DFT results

NaCl-type cesium fluoride, K_{Cs} defect, 1/16 substitution by DFT (PBEsol) => energy of substitution 0.07 eV
fcc nickel, (111) surface plane, film thickness 8.1 Å by EAM (force field) => γ_surf 1.44 J/m2; vs lab value: Ni (Fm-3m): mean surface energy = 2.28 J/m²
Bi1 Li1 [P4/mmm, no. 123], (110) surface plane, film thickness 11.8 Å by DFT-LDA (remark: doubtful) => work function 4.10 eV
Ru2Ir [Immm], (100) surface, 8.1 Å film by r2SCAN meta-GGA => γ_surf 3.17 J/m2
Mo1 N2 W1 [P6₃/mmc, no. 194] by AM05 => electronic density of states near the Fermi level (within about 0.4 eV) 0.418 states/eV per atom
Li1 Pd1 Pt6 [P4/mmm, no. 123], V_{Li} (q = 0) defect, 32-atom simulation cell, with respect to the elemental phases by RPBE (remark: doubtful: it includes the strain energy of another functional's geometry) => formation energy E_f 2.42 eV
In2GaAs2Sb [P3m1] by DFT (PBEsol) => electronic density of states near the Fermi level (within about 0.4 eV) 0.082 states/eV per atom
WC-type niobium mononitride, (112̄0) surface plane, film thickness 8.9 Å by RPBE => electronic density of states near the Fermi level (within about 0.2 eV) 0.549 states/eV per atom
silver thiogallate (AgGaS₂), (110)-oriented slab, ≈8-Å-thick layer, indices in the ordered crystal's lattice basis by r2SCAN meta-GGA => CBM depth below vacuum 4.11 eV
Hf1 I2 N2 Zr1 [R3m, no. 160], isolated sheet, 1L by PET-OMat-S (machine-learned potential) (remark: doubtful: it includes the strain energy of another functional's geometry) => formation energy per atom -1.51 eV per atom
Mo1 N4 W3 [Pmn2₁, no. 31] by DFT-LDA => calculated bandgap energy 0.00 eV
Mg1 Mn1 O3 [R3̄, no. 148], Sn_{Mg} defect, 1/8 substitution by LAK => M_tot per cell 2 μ_B, largest local spin magnetic moment μ_spin 3.415 μ_B
Ga5 P4 Sb1 [I4̄m2, no. 119], (100) surface plane, film thickness 7.9 Å by DFT-LDA => E_vac − E_VBM 4.69 eV
2H epsilon-gallium(II) selenide, isolated sheet, 3-layer by PET-OMat-S+D3(BJ) (machine-learned potential) => cleaving energy 0.30 J/m2
germanium carbide (GeC) [P6₃/mmc, no. 194] by rev-vdW-DF2 => lattice parameter along the a axis 3.232 angstrom, lattice parameter c 7.172 angstrom, crystal density 4.333 g/cm³, nearest-neighbor distance averaged over all atoms 1.866 angstrom, average layer-to-layer distance 3.586 angstrom
Se1 Te1 Zr1 [P6̄m2, no. 187] by rev-vdW-DF2 (remark: doubtful: the average over energy may be far from the value at the Fermi level itself, and can even change the other way) => electronic density of states near the Fermi level (within about 0.4 eV) 0.490 states/eV per atom